Compound & Space group & Theory & Remark & Energy of formation [eV/atom] \\
\hline
tetragonal Sn$_2$La$_4$O & I4/mmm, tetragonal & PBEsol & - & -1.34 \\
tetragonal ordered ScHf$_{2.5}$Zr$_{0.5}$N$_4$ & I4/mmm, tetragonal & rev-vdW-DF2 & doubtful: it includes the strain energy of another functional's geometry & -2.05 \\
rhombohedral SnAu$_2$Sb & R-3m, rhombohedral & PBEsol & - & -0.10 \\
tetragonal InK$_4$Cl$_5$ & I4/m, tetragonal & HSE06 & - & -1.81 \\
Bi4Si3O12 & I-43d & optPBE-vdW & doubtful: it includes the strain energy of another functional's geometry & -2.18 \\
orthorhombic GaNi$_2$Ge$_2$ & Pmmn, orthorhombic & LDA & doubtful: it includes the strain energy of another functional's geometry & -0.21 \\
hexagonal Sn$_3$AuCa$_3$Ge$_2$ & P-62m, hexagonal & r²SCAN & - & -0.57 \\
NaGeP & P63mc & r2SCAN+rVV10 & - & -0.36 \\
Mg2Hf3ZrIn2 & Fmmm & PET-OMat-S (machine-learned potential) & - & -0.08 \\
RbBeI3 & C2/m & PET-OMAD-S (machine-learned potential) & - & -1.09 \\
tetragonal ThLa$_2$CaN$_4$ & I4/mmm, tetragonal & HSE06 & - & -1.41 \\
monoclinic TaS$_5$ & P2$_1$/m, monoclinic & MACE-MPA-0 (machine-learned potential) & doubtful: it includes the strain energy of another functional's geometry & -0.47 \\
orthorhombic AlLa$_2$Si & Amm2, orthorhombic & LDA & doubtful: it includes the strain energy of another functional's geometry & -0.57 \\
Mg4Sc3TiRh4Pt4 & P-42m & MS-B86bl & doubtful: it includes the strain energy of another functional's geometry & -0.91 \\
Ba3In2Sb4 & C2/m & PBEsol & - & -0.76 \\
cubic ordered Mg$_2$Si$_{0.5}$Ge$_{0.5}$Se$_4$ & F-43m, cubic & PET-MAD-S 1.6 (machine-learned potential) & - & -0.92 \\
tetragonal GaZnNb & P4/nmm, tetragonal & HSE06 & doubtful: it includes the strain energy of another functional's geometry & -0.25 \\
monoclinic MgCa$_5$TeS$_5$ & Cm, monoclinic & SevenNet-l3i5 (machine-learned potential) & - & -1.89 \\
monoclinic ordered Sn$_{0.5}$Ge$_{0.5}$TeS & C2, monoclinic & HSE06 & - & -0.22 \\
rhombohedral RbCsHCl & R3m, rhombohedral & r2SCAN+D3(BJ) & doubtful: it includes the strain energy of another functional's geometry & -1.28 \\
orthorhombic GeSi$_5$ & Pmn2$_1$, orthorhombic & HSE06 & - & 0.01 \\
trigonal Sc$_3$Sb$_2$S & P-3m1, trigonal & optB88-vdW & doubtful: it includes the strain energy of another functional's geometry & -1.33 \\
hexagonal Zr$_5$Ge$_3$N & P6$_3$/mcm, hexagonal & LDA & doubtful: it includes the strain energy of another functional's geometry & -1.24 \\
Mg2HgZn2Te5 & Imm2 & SOGGA & doubtful: it includes the strain energy of another functional's geometry & -0.44 \\